With PBEsol + a wind-force scattering model, we obtain for the vacancy-mediated jump of one Ti solute atom into an adjacent vacant W site in cubic wolfram (Im-3m) (jump distance 2.74 Å, fractional displacement (0.5, 0.5, 0.5)) (remark: the same calculation in r2SCAN missed its lab check; the calculated sign isn't robust; its sign is often wrong in transition metals) a wind effective valence times resistivity, K, with the current parallel to the atomic jump (negative sign for a wind force along the electron flow) of 44 micro-ohm cm.
With RPBE + a wind-force scattering model, we obtain for a single Si self-diffusion hop by the vacancy mechanism in rhombohedral calcium disilicide (R-3m) (Si(6c) → Si(6c) jump between equivalent sites, d = 2.38 Å, fractional displacement (-0.33, 0.33, 0.03), site with nearest neighbor Si at 2.38 Å) (remark: the same calculation in r2SCAN missed its lab check; may be far off, as the crystal has few carriers) a wind effective valence times resistivity, K, with the current parallel to the atomic jump (negative sign for a wind force along the electron flow) of -721 micro-ohm cm.
Calculations on a single Os self-diffusion hop by the vacancy mechanism in tetragonal Os2Al3 (I4/mmm) (jump distance 3.11 Å, fractional displacement (0, -1, 0)) with RPBE + a wind-force scattering model (remark: the same calculation in r2SCAN missed its lab check; its sign is often wrong in transition metals) yield a wind effective valence times resistivity, K, with the current parallel to the atomic jump (negative sign for a wind force along the electron flow) of -501 micro-ohm cm.
With LAK + a wind-force scattering model, we obtain for a single Zr self-diffusion hop by the vacancy mechanism in orthorhombic ZrAl (Cmcm) (jump distance 3.36 Å, fractional displacement (0.5, -0.18, 0.5)) (remark: the same calculation in r2SCAN missed its lab check; its sign is often wrong in transition metals) a wind effective valence times resistivity, K, with the current parallel to the atomic jump (negative sign for a wind force along the electron flow) of 118 micro-ohm cm.
With PBEsol + a wind-force scattering model, we obtain for the jump of one host Al atom into a neighboring Al vacancy in Al3Zr (Pm-3m) (2.89 Å jump with fractional vector 0.5, 0.5, 0) (remark: the same calculation in r2SCAN missed its lab check; its sign is often wrong in transition metals) a wind effective valence times resistivity, K, with the current parallel to the atomic jump (negative sign for a wind force along the electron flow) of -39 micro-ohm cm.
With r2SCAN + a wind-force scattering model, we obtain for the vacancy-mediated jump of one Rh solute atom into an adjacent vacant Ag site in cubic elemental silver (Fm-3m) (jump distance 2.9 Å, fractional displacement (0, 0.5, 0.5)) (remark: this method missed its lab check) a wind effective valence times resistivity, K, with the current parallel to the atomic jump (negative sign for a wind force along the electron flow) of -343 micro-ohm cm.
With PBEsol + a wind-force scattering model, we obtain for the jump of one solute Hf atom into a neighboring Au vacancy in Au (Fm-3m) (2.92 Å jump with fractional vector 0, 0.5, 0.5) (remark: the same calculation in r2SCAN missed its lab check; may depend on the cell's size) a wind effective valence times resistivity, K, with the current parallel to the atomic jump (negative sign for a wind force along the electron flow) of -212 micro-ohm cm.
Calculations on the vacancy-mediated jump of one Ga solute atom into an adjacent vacant Cu site in cubic copper (Fm-3m) (jump distance 2.53 Å, fractional displacement (0, 0.5, 0.5)) with RPBE + a wind-force scattering model (remark: the same calculation in r2SCAN missed its lab check) yield a wind effective valence times resistivity, K, with the current parallel to the atomic jump (negative sign for a wind force along the electron flow) of -181 micro-ohm cm.
Calculations on the vacancy-mediated jump of one Cu solute atom into an adjacent vacant Nb site in cubic niobium metal (Im-3m) (jump distance 2.86 Å, fractional displacement (0.5, 0.5, 0.5)) with LAK + a wind-force scattering model (remark: the same calculation in r2SCAN missed its lab check; its sign is often wrong in transition metals) yield a wind effective valence times resistivity, K, with the current parallel to the atomic jump (negative sign for a wind force along the electron flow) of 54 micro-ohm cm.
With LAK + a wind-force scattering model, we obtain for the jump of one solute Pt atom into a neighboring Ru vacancy in Ru (P63/mmc) (2.7 Å jump with fractional vector 1, 1, 0) (remark: the same calculation in r2SCAN missed its lab check; its sign is often wrong in transition metals) a wind effective valence times resistivity, K, with the current parallel to the atomic jump (negative sign for a wind force along the electron flow) of -31 micro-ohm cm.
With LAK + a wind-force scattering model, we obtain for a single Si self-diffusion hop by the vacancy mechanism in orthorhombic hafnium monosilicide (Pnma) (jump distance 3.63 Å, fractional displacement (0.5, 0, -0.22)) (remark: the same calculation in r2SCAN missed its lab check; its sign is often wrong in transition metals) a wind effective valence times resistivity, K, with the current parallel to the atomic jump (negative sign for a wind force along the electron flow) of 109 micro-ohm cm.
With RPBE + a wind-force scattering model, we obtain for a single Ca self-diffusion hop by the vacancy mechanism in orthorhombic calcium monosilicide (Cmcm) (jump distance 3.55 Å, fractional displacement (0, 0.28, -0.5)) (remark: the same calculation in r2SCAN missed its lab check; the calculated sign isn't robust) a wind effective valence times resistivity, K, with the current parallel to the atomic jump (negative sign for a wind force along the electron flow) of 46 micro-ohm cm.
With r2SCAN + a wind-force scattering model, we obtain for a single Al self-diffusion hop by the vacancy mechanism in cubic nickel monoaluminide (Pm-3m) (jump distance 2.86 Å, fractional displacement (1, 0, 0)) (remark: this method missed its lab check; the calculated sign isn't robust; its sign is often wrong in transition metals) a wind effective valence times resistivity, K, with the current parallel to the atomic jump (negative sign for a wind force along the electron flow) of 25 micro-ohm cm.
Calculations on the vacancy-mediated jump of one Rh solute atom into an adjacent vacant Ta site in cubic tantalum metal (Im-3m) (jump distance 2.86 Å, fractional displacement (0.5, 0.5, 0.5)) with LAK + a wind-force scattering model (remark: the same calculation in r2SCAN missed its lab check; its sign is often wrong in transition metals) yield a wind effective valence times resistivity, K, with the current parallel to the atomic jump (negative sign for a wind force along the electron flow) of 45 micro-ohm cm.
With RPBE + a wind-force scattering model, we obtain for the vacancy-mediated jump of one Ru solute atom into an adjacent vacant Rh site in cubic metallic rhodium (Fm-3m) (jump distance 2.69 Å, fractional displacement (0, 0.5, 0.5)) (remark: the same calculation in r2SCAN missed its lab check; not relaxed in its magnetic state; its sign is often wrong in transition metals) a wind effective valence times resistivity, K, with the current parallel to the atomic jump (negative sign for a wind force along the electron flow) of 49 micro-ohm cm.
Calculations on the jump of one host Zr atom into a neighboring Zr vacancy in Zr2Si (I4/mcm) (3.38 Å jump with fractional vector -0.32, 0, -0.5) with PBEsol + a wind-force scattering model (remark: the same calculation in r2SCAN missed its lab check; not relaxed in its magnetic state; the calculated sign isn't robust; its sign is often wrong in transition metals) yield a wind effective valence times resistivity, K, with the current parallel to the atomic jump (negative sign for a wind force along the electron flow) of 128 micro-ohm cm.